Pt3NiS8 in R-3m | OFR2 | calculated band gap: 0.35 eV
FeNi2S4 in Fd-3m, on the lattice of FeCr2S4 | PBEsol | calculated band gap: 0.00 eV
SrZnC₂O₆ in No. 148 | SOGGA | calculated band gap: 3.93 eV
C₆H₃Cl₃ in No. 15, under biaxial strain of -2.4% in the (001) plane | DSH | calculated band gap: 6.62 eV
Zr₇Ni₆ in No. 166 | HSE06 | calculated band gap: 0.00 eV
Al₃Sb₂As in No. 63 | LDA | calculated band gap: 0.00 eV
PbHg₃SSe₃ in No. 156, under biaxial strain of -1.5% in the (0001) plane | PBE0 (remark: doubtful) | calculated band gap: 1.32 eV
NbPd in No. 123 | AM05 | calculated band gap: 0.00 eV
TiTa₂NbS₈ in No. 10, +5.4% shear, axes [100] and [001] | r²SCAN+rVV10 | calculated band gap: 0.00 eV
CoNi₃ in No. 187, under biaxial strain of +0.5% in the (0001) plane | HSE06 | calculated band gap: 0.00 eV
MgMo5S8 in F-43m, on the lattice of MgMo5Se8 | PBEsol | calculated band gap: 0.00 eV
LiHfPd₂ in No. 225 | HSE06 | calculated band gap: 0.00 eV
Na3PSe4 in Pmn21, on the lattice of Ag3PSe4 | SOGGA11-X | calculated band gap: 4.01 eV
CuBiO₂ in No. 11 | LDA+U | calculated band gap: 0.90 eV
CuAgSb₂Se₄ in No. 31 | optB88-vdW | calculated band gap: 0.59 eV
Ca₄Sn₂S₃O₅ in No. 6, under biaxial strain of +0.5% in the (001) plane | PBE0-1/3 | calculated band gap: 3.19 eV